Calculated properties

With PBEsol (partly with r2SCAN force constants) + T-matrix, we obtain for a vacancy on the Zn sublattice of rhombohedral ZnInGaO4 (indium gallium zinc oxide) in R3m, #160 (ordered host, defect in charge state -2) (remark: not checked against measurements; the defect's scattering is probably a little low; a charged defect's resonance can depend on the cell's size; the real, disordered material conducts heat much less well; a lower structure may have been missed; this charge state may not be the stable one) a f_res,min from the phonon scattering phase shifts, sharp or broad resonance of 2.4 THz.
Calculations on thermal atomic layer deposition of Rh on Rh(100) using [RhCl(PF3)2]2 and SiH4 (doses: 10 Pa for 2 s then 100 Pa for 10 s, with 5 s purges) with a mean-field microkinetic model on optB88-vdW//rev-vdW-DF2 (worse than guessing on published processes) (remark: this model missed its lab check; some by-products' volatility is assumed; near this end, growth that counts as self-limited may still rise with the dose) yield a low-temperature edge of the ALD window for temperatures scanned from 50 to 400 °C of 350 °C and an ALD window upper limit (scan range 50–400 °C) of 400 °C.
Calculations on a freestanding 0.21 nm (11-20) film of hexagonal IrAl3 in P63/mmc, #194 (1 monolayer, 300 K, transport along [1-100]) with PBEsol + non-self-consistent spin-orbit coupling on rescaled r2SCAN geometries (remark: not checked against measurements; partly reconstructed from the ideal cut) yield a ballistic conductance normalised to width of 2.51 G₀/nm, a ballistic conductance per unit cross-sectional area of 0.910 ×10¹⁵ S/m², a ratio of ballistic conductance per cross-sectional area to that of the bulk of 3.49 and a σ/σ_bulk (same constant τ) of 2.89.
With PBEsol ΔSCF on r2SCAN+rVV10 geometries, we obtain for an N atom (in C10H24N3W; bonded to 2 C and W) of the adsorbed product of the step O-H* + W(NtBu)2(NMe2)2 → O-W(NtBu)2(NMe2)* + HNMe2 on (0001)-oriented α-Al2O3 with its surface hydroxylated to 15.3 bridging OH per nm² (at a coverage of 0.73/nm²) (remark: not checked against measurements; the product may have lower forms) a N 1s core-electron binding-energy shift compared with N bonded to 2 C and W in isolated gas-phase W(NtBu)2(NMe2)2 of -1.68 eV.
With HISS, we obtain for the oxygen vacancy with added NH near the interface of Al2O3 on silicon(001) (in amorphous Al2O3, 0.2 Å from interface 1, where the upper (001) face of Si meets Al2O3) (remark: one site in one model; not checked against measurements) an E_pass with N2 and H2 molecules, EF at midgap of Si, negative means exothermic of -2.16 eV and a ΔE_pass for NH3 → H2 passivation (exothermic < 0), EF at midgap of Si of -0.93 eV.
With LAK on r2SCAN geometries, we obtain for a Ga atom (bonded to 6 O at 1.97 to 2.08 Å) in amorphous In-Ga oxide (In:Ga = 3:1) (defect-free, quenched sample 7) (remark: such values missed their lab check; a learned potential made the glass) a ⁷¹Ga C_Q of -14.5 MHz.
Calculations on a 180°-rotated stack of monolayer MgBr2 on monolayer ZrSe2 with its registry midway between AbC AcB and AbC BaC (stacking notation starts at the bottom, capitals mark anions, common in-plane lattice imposed on the layers) with optB86b-vdW (remark: not checked against measurements; sensitive to the choice of valence shells) yield a relative energy ΔE (reference: AbC AcB stacking) of 16.71 meV per unit cell and an interlayer gap Δz between the interfacial atomic planes of 3.296 Å.
With DFT-r2SCAN, we obtain for Te incorporated on the O sublattice (TeO) in bixbyite indium oxide in Ia-3, #206 (spin-polarized, total moment 1 μB at charge state +3 and 0 μB at charge state +2, not the lowest-energy structure but a metastable one at charge state +3) (remark: it has rearranged away from the named sites; one charge is never the lowest (negative U); the host also self-traps holes; from an extrapolated curve; such barriers missed their lab check, and real ones can be far lower) a hole capture barrier from Marcus theory (initial charge state +2) of 0.12 eV.
Calculations on the etch step *NbOF + *F → NbOF2(g) (the Nb is an adatom, and takes F from the terrace) on Nb(110) + 7.3 F nm⁻² (terrace) (cell area 1.23 nm²) with r2SCAN+rVV10 (remark: a structure isn't fully relaxed; its electronic state is in doubt) yield a Nb-F separation at the saddle point (bond formed in the reaction) of 2.10 Å and a lower bound on the imaginary-mode wavenumber of the transition state of 93 cm-1.
With transition-state theory on rev-vdW-DF2 on r2SCAN+rVV10 geometries, we obtain for one Ne atom on free-standing graphene with a trivacancy (remark: not checked against measurements; assumes that the spin changes freely; rough, by a factor of ten or more; no tunnelling) a log10(k/s⁻¹) for crossing the permeation barrier, per pore, from the gas at 1 bar and 25 °C of -42.1 and a log10(k/s⁻¹) for crossing the permeation barrier, per pore, from the gas at 1 bar and 400 °C of -15.3.
Calculations on an O atom (bonded to 1 In and 3 Ga; 3.02 Å from the defect) at an O vacancy with one H 6.0 Å away (charge -1; as H on metal; the missing O was bonded to 1 In and 2 Ga; the metals nearest to the vacant site are In at 2.0 Å, Zn at 2.3 Å, Ga at 2.5 Å, Ga at 3.0 Å and In at 3.1 Å) in a-In–Ga–Zn–O with cation ratio In:Ga:Zn = 2:3:1 with LAK on r2SCAN geometries (remark: such values missed their lab check; a learned potential made the glass; it may ionize in a larger cell; metals trap two of the electrons, and in HSE06 such forms are almost never as stable as charge +1) yield a ¹⁷O quadrupole coupling C_Q (eQV_zz/h) of -2.81 MHz.
With DFT-r2SCAN, we obtain for diffusion of the interstitial C along the coincidence interface of NiAl(110) with O-terminated α-quartz SiO2(0001) (matched at 15:8 surface cells, rotated by 30°, SiO2 strained by 2.9% and 0.8%) (remark: this method missed its lab check; an idealized interface; some host atoms leave their sites in the lowest form) a migration activation energy Ea,m parallel to [001] of 1.51 eV, a migration activation energy Ea,m parallel to [1-10] of 1.51 eV, a minimum migration barrier over directions, relative to the bulk value of 1.08 eV and a migration barrier in the easiest direction minus the bulk's, plus the segregation energy of -1.37 eV.